Computed values

| Compound | Symmetry | Case | Theory | Remark | Result | experiment |
|---|---|---|---|---|---|---|
| AuB3As3 | Pm | - | PET-MAD-S 1.6 (machine-learned potential) | - | formation energy 0.37 eV per atom | - |
| TaNbMo2C2 | P3m1 | ordered, space group P3m1, 40% unlike pairs | LDA | - | density of states within about 0.4 eV of the Fermi level 0.368 states/eV per atom | - |
| spinel Hf3N4 | - | - | PBE | doubtful | static dielectric constant 52.5 | Hf3N4 (amorphous): static permittivity 30 (film, grown by atomic layer deposition) |
| Al2SeS | P-6m2 | +4.5% biaxial strain in (0001), no Poisson relaxation | r²SCAN+D4 | doubtful | electron effective mass 0.70 electron masses | - |
| Al2AsBi | R3m | on the lattice of Al2SbBi | PBE | doubtful | density of states within about 0.2 eV of the Fermi level 0.046 states/eV per atom | - |
| Na2Co2C2O7 | Cc | - | PBE+U | - | volume 13.0 Å³ per atom | - |
| SiGe | Imm2 | - | PET-MAD-S 1.6 (machine-learned potential) | - | volume 21.4 Å³ per atom | - |
| AlB3N4 | Pmm2 | at p = 8 GPa | PET-OMAD-S+D3(BJ) (machine-learned potential) | - | volume 8.5 Å³ per atom | - |
| Mg2GeSiN4 | Pc | - | LDA | - | volume 11.0 Å³ per atom | - |
| GaB2Sb3 | Cc | - | PBEsol | - | mean distance from the B site to its 4 nearest neighbours 2.302 Å | - |
| NaNbCl6 | - | freestanding sheet, biaxial in-plane strain ε = -1.5% | r²SCAN+D3(BJ)-ATM | - | energy relative to the unstrained cell 0.840 meV/atom; mean in-plane stress, positive in tension -0.343 N/m | - |
| MoTeSe | R3m | (0001)-plane biaxial strain: +1% | optB88-vdW | - | theoretical smallest direct gap 1.092 eV | - |
| MnFeCo | P3m1 | - | MACE-MPA-0 (machine-learned potential) | - | formation energy 0.05 eV per atom | - |
| MoPt2Si3 | Pmc21 | - | PBEsol | - | longest distance from Mo to its first shell of neighbours 2.914 Å | - |
| Al2NP | P3m1 | (0001)-plane biaxial strain: -2% | LDA | - | energy relative to the unstrained cell 8.688 meV/atom; mean in-plane stress, positive in tension -4.753 GPa | - |
| TaNbMo | P3m1 | - | WC+SOC | - | density of states within about 0.2 eV of the Fermi level 0.955 states/eV per atom; mean Fermi velocity 4.730 10⁵ m/s | - |
| W5HfCN5 | P3m1 | - | PBE | - | density of states within about 0.4 eV of the Fermi level 0.451 states/eV per atom | - |
| WS2 | P42/mnm | on the lattice of SnS2 | PBE | - | theoretical band gap 0.00 eV | WS2 (phase not stated): band gap 1.35 eV (indirect, n-type) |
| HfTi2SiO8 | C2/m | (001)-plane biaxial strain: +2% | PW91 | - | hole mass (harmonic mean over directions) 2.329 m_e | - |
| Mn2Fe2CoNi3 | P4mm | +3% biaxial strain in (001), no Poisson relaxation | MEAM (force field) | - | energy relative to the unstrained cell 22.85 meV/atom; mean in-plane stress, positive in tension 9.767 GPa | - |
| Ta3NbWMo3 | Cmm2 | - | PBE | - | lowest optical phonon at the zone centre (negative if imaginary) 43.63 cm⁻¹ | - |
| Sr3MgHF7 | Amm2 | - | PBE | doubtful: it includes the strain energy of another functional's geometry | formation energy -3.31 eV per atom | - |
| ZrTiC | R3m | - | PET-MAD-S 1.6 (machine-learned potential) | - | volume 15.4 Å³ per atom | - |
| InAlPSb | R3m | +1% uniaxial strain along [11-20] | MACE-MPA-0+D3(BJ) (machine-learned potential) | - | volume 27.1 Å³ per atom | - |
| InCu7O4 | P2/m | at p = 2 GPa | PBEsol | - | volume 13.5 Å³ per atom | - |
| SbB3P4 | Amm2 | - | optB86b-vdW | - | density of states within about 0.4 eV of the Fermi level 0.270 states/eV per atom | - |
| α-Zr | P63/mmc | - | ADP (force field) | without LO-TO splitting | highest zone-center phonon 181 cm⁻¹ | - |
| Sr2STe | R-3m | - | PBEsol | - | formation energy -1.92 eV per atom | - |
| GaInAl2N4 | P4/mmm | - | PBE+D3 | doubtful | hole mass (harmonic mean over directions) 0.450 m_e | - |
| Zn4Hg2SeSTe4 | C2 | - | revTPSS | - | theoretical band gap 0.39 eV | - |
| Cr2MoO9 | P4/mmm | at 10 GPa | AM05 | doubtful | density of states within about 0.4 eV of the Fermi level 0.441 states/eV per atom | - |
| PbSi3C2Ge2 | Cmm2 | ε = -3% along [001], all other strain components zero | PBE | - | density of states within about 0.2 eV of the Fermi level 0.308 states/eV per atom; energy relative to the unstrained cell 5.989 meV/atom; uniaxial stress, positive in tension -3.783 GPa | - |